Compound, Symmetry, System, Method, Result
Ca7Ge3N2, No. 12, temperature: 300, Boltzmann equation in r²SCAN, mean fractional phonon linewidth ⟨Γ/ω⟩ at T = 300 K from r²SCAN 2.6 %; ratio of coherence conductivity κc to total lattice thermal conductivity κL at 300 K (BTE with the r2SCAN functional) 23.16 %
CaAg2Te2, P-3m1, -, Boltzmann equation in r²SCAN, mean fractional phonon linewidth ⟨Γ/ω⟩ at T = 300 K from r²SCAN 20.1 %
Eu2AsI, No. 166, -, Boltzmann equation in r²SCAN, mean fractional phonon linewidth ⟨Γ/ω⟩ at T = 300 K from r²SCAN 1.2 %
GdCa3Te4, No. 166, temperature: 300, Boltzmann equation in r²SCAN, mean fractional phonon linewidth ⟨Γ/ω⟩ at T = 300 K from r²SCAN 1.2 %; ratio of coherence conductivity κc to total lattice thermal conductivity κL at 300 K (BTE with the r2SCAN functional) 2.77 %
SnCu2Se2S, No. 9, temperature: 300, Boltzmann equation in r²SCAN, mean fractional phonon linewidth ⟨Γ/ω⟩ at T = 300 K from r²SCAN 3.9 %; ratio of coherence conductivity κc to total lattice thermal conductivity κL at 300 K (BTE with the r2SCAN functional) 4.41 %
CrMn3Se6, No. 148, temperature: 300, Boltzmann equation in r²SCAN, mean fractional phonon linewidth ⟨Γ/ω⟩ at T = 300 K from r²SCAN 2.6 %; wave-like tunneling fraction of the lattice thermal conductivity at 300 K calculated with r2SCAN 9.18 %
RhGdTe, No. 216, -, Boltzmann equation in r²SCAN, mean fractional phonon linewidth ⟨Γ/ω⟩ at T = 300 K from r²SCAN 1.0 %
stannite Cu2ZnGeSe4, I-42m, -, Boltzmann equation in r²SCAN, mean fractional phonon linewidth ⟨Γ/ω⟩ at T = 300 K from r²SCAN 2.3 %
Hg4Se3S, No. 31, -, Boltzmann equation in r²SCAN, mean fractional phonon linewidth ⟨Γ/ω⟩ at T = 300 K from r²SCAN 14.3 %
pyrochlore Zr2Gd2O7, -, -, Boltzmann equation in r²SCAN, mean fractional phonon linewidth ⟨Γ/ω⟩ at T = 300 K from r²SCAN 11.7 %
BaAg2SnSe4, Ama2, -, Boltzmann equation in r²SCAN, mean fractional phonon linewidth ⟨Γ/ω⟩ at T = 300 K from r²SCAN 15.2 %
Cd3SrO4, No. 65, -, Boltzmann equation in r²SCAN, mean fractional phonon linewidth ⟨Γ/ω⟩ at T = 300 K from r²SCAN 8.1 %